| compound | symmetry | case | functional | remark | result |
|---|---|---|---|---|---|
| non-crystalline In–Ga–Zn oxide with [In]:[Ga]:[Zn] = 1:3:2 | - | O atom (bonded to 1 In, 1 Ga and 1 Zn; 2.85 Å from the defect) at an O vacancy holding one H (charge +1; as H on metal; the missing O was bonded to 2 In and 1 Ga; nearest metals In at 1.9 Å, In at 2.1 Å, Ga at 2.8 Å, Zn at 3.3 Å and Ga at 3.4 Å) | LAK on r²SCAN geometries | such values missed their lab check; a learned potential made the glass | nuclear quadrupole coupling constant C_Q of ¹⁷O 4.73 MHz |
| hexagonal WC | P$\bar{6}$m2, no. 187 | Os interstitial (Os$_{\mathrm{i}}$) | optB86b-vdW on r²SCAN geometries | not checked against measurements | Os defect formation energy (reference: elemental bulk Os) 11.80 eV |
| SiI$_{2}$OC(CH$_{3}$)(CHC(CH$_{3}$)(O))(ads) → acac(ads) + SiI$_{2}$(ads) on ScSi(010) with Sc/Si termination (axes c < a < b) | - | acac: acetylacetonate | harmonic transition-state theory on optB88-vdW//rev-vdW-DF2 | the same calculation in rev-vdW-DF2 missed its lab check on barriers; only an estimate, as no saddle converged; a reactant or product has no intact minimum; further bonds break past the saddle | log10 of the rate constant of the forward reaction in s⁻¹ at 200 °C 9.5; log10 of the rate constant of the forward reaction in s⁻¹ at 300 °C 10.0; log10 of the rate constant of the forward reaction in s⁻¹ at 400 °C 10.4 |
| cubic ZrN | Fm$\bar{3}$m, no. 225 | free-standing wire, 0.45 nm across and running along [100],, 6 atoms/cell, cell formula Zr$_{3}$N$_{3}$ | PBEsol on rescaled r²SCAN geometries | this method missed its lab check on elements' work functions; run without spin, though it may be magnetic | work function Φ 2.70 eV |
| amorphous Ta$_{2}$O$_{5}$ with 4.7 OH groups/nm² | - | C atom (in C3H7AlO; bonded to 3 H and C; 1.6 Å above the adsorbate-free surface's top heavy atom) of the adsorbed product of the step O-H* + O-AlMe(OiPr)* → (O)2Al(OiPr)* + CH4 (earlier: AlMe2(OiPr) monomer binds at O-H and loses Me as CH4), coverage = 0.79/nm2 | r²SCAN on r²SCAN+rVV10 geometries | one small patch, and a learned potential made the glass; the surface is metastable, as it has a lower form; the product may have lower forms | Bader atomic charge q(C) in the electronic ground state 0.01 e; Bader charge of C with the core hole (hole charge included) -1.13 e; core-hole-induced increase in the adsorbate's Bader electron count (overestimates CT) 0.07 |
| diamond (C) | - | substitutional S dopant (S$_{\mathrm{C}}$), q = -1, S = 1/2, approximately C_2v symmetry | PBEsol on HSE06 geometries | probably depends on the cell's size | spin population summed over all C atoms 0.79 electrons; spin population summed over all S atoms 0.21 electrons |
| hydroxylated α-cristobalite SiO$_{2}$(101) with 4.9 single silanols per nm² | - | reaction O-H* + Co(acac)3 → O-Co(acac)2* + Hacac (first ligand exchange), cell cross-section 1.63 nm² parallel to the surface | RPBE//r²SCAN+rVV10 | not checked against measurements | binding energy before reaction (negative if bound) 0.33 eV; net reaction energy including product desorption, from separated reactants to separated products 1.00 eV; reaction energy ΔE, separated reactants → adsorbed products (before desorption) 1.06 eV; desorption energy of the gas-phase product -0.06 eV |
| twofold-coordinated N with a dangling bond (bonded to two Si) near the Si$_{3}$N$_{4}$/Si(001) interface | - | 3.0 Å into the amorphous Si3N4 from interface 1, total charge 0, reaction: N-H + H′2 → N-H′ + HH′ | RPBE | one path at one site in one model; not checked against measurements | E$_{TS}$ − E$_{IS}$ 2.01 eV |
| TiAl | P4/mmm | Ar trapped at a vacancy of Ti | r2SCAN | not checked against measurements; run without spin, though r2SCAN would give the crystal moments | log₁₀ c$_{v}$ for 50% Ar trapping at 100 °C (c$_{v}$ in vacancies per host atom) -57.8; log₁₀ c$_{v}$ for 50% Ar trapping at 400 °C (c$_{v}$ in vacancies per host atom) -32.5; log₁₀ c$_{v}$ for 50% Ar trapping at 800 °C (c$_{v}$ in vacancies per host atom) -20.7 |
| near-interface Si vacancy in SiO$_{2}$/Si$_{0.75}$Ge$_{0.25}$(110) with the Si$_{0.75}$Ge$_{0.25}$ strained to match Si | - | in the Si$_{0.75}$Ge$_{0.25}$, 8.5 Å away from interface 2, site bonded to 1 germanium and 3 silicon atoms | HISS | one site in one model; shallow levels aren't counted; a nearby site is lower; a lower state of another sort isn't counted | equilibrium trap charge state with the Fermi level at E$_{v}$ of Si$_{0.75}$Ge$_{0.25}$ 1 e; q(E$_{F}$ = E$_{CBM}$), Si$_{0.75}$Ge$_{0.25}$ -1 e |
| Ta2AlC | P63/mmc | B trapped at a vacancy of C, B next to 6 Ta | r2SCAN | - | closest B-Ta contact 2.20 Å; d(B–V_C) with the vacancy at the nearest ideal C site 0.00 Å |
| reaction Mo(N(CH3)2)4(g) + 4 NH3(g) → Mo(s) + 8 HCN(g) + 14 H2(g) | - | - | CCSD(T) with measured sublimation enthalpies | - | enthalpy of reaction at 298 K 11.46 eV |
| monoclinic InGaZnO$_{4}$ | P2/m, no. 10 | F–Si defect pair (F$_{\mathrm{i}}$–Si$_{\mathrm{Ga}}$), ordered-cation model, N↑ − N↓ equivalent to 2 μB at q = +2 and 1 μB at q = +1 | HISS | the same atoms are lower as another defect; the pair isn't bound at some charges; such barriers missed their lab check, and real ones can be far lower | electron capture barrier from Marcus theory (initial charge state +2) 0.78 eV; ΔE$_{b}$ for hole capture, q = +1 (classical, from potential energy curves along the configuration coordinate) 0.09 eV; activation barrier for capture of a hole at charge +1, Marcus model 0.10 eV |
| Mo(110)/double-layer graphene coincidence interface containing Ni | - | a single solute atom per 1.12 nm², 16:22 in-plane cell ratio, misoriented by 6.2°, graphene strained -0.1%/-2.6% | RPBE+D4 | the same calculation in r2SCAN missed its lab check; an idealized interface, with no sites tried inside the graphene; its dispersion energy is unsure; its electronic state is unsure | change in work of separation per solute atom (Rice-Wang model, solute left on the graphene surface, negative for embrittlement) 4.11 eV |
| second activated complex formed when an aqueous OH⁻ ion cleaves the indium–arsenic bond of the InAs model compound In(OH)$_{2}$(H$_{2}$O)-AsH$_{2}$ | - | no further explicit waters, etchant at 1 mol/L, hydrolysis; at this point: H transfer | ωB97M-V/SMD//B3LYP-D4 | - | Wiberg bond order (WBO) of the indium–arsenic bond to the leaving group 0.05; net atomic charge of the indium centre from intrinsic atomic orbitals 1.61 e; IAO-derived partial atomic charge on the As being displaced -0.42 e |
| cubic MgO | Fm$\bar{3}$m, no. 225 | Zn interstitial (Zn$_{\mathrm{i}}$), most stable configuration on the diffusion path | PBEsol | not checked against measurements | P$_{min}$ (q = 0), lowest principal value of the elastic dipole tensor P$_{ij}$ (P > 0 for expansion) 25.8 eV; P$_{2}$ (q = 0), elastic dipole tensor eigenvalue with P$_{1}$ ≤ P$_{2}$ ≤ P$_{3}$ (positive for expansion) 25.8 eV; P$_{1}$ in the 0 charge state (elastic dipole principal values ordered P$_{1}$ ≥ P$_{2}$ ≥ P$_{3}$, positive for dilatation of the crystal) 39.0 eV |